ZnNaN (No. 216) by MACE-MPA-0 (machine-learned potential) => ΔH_f 0.25 eV atom⁻¹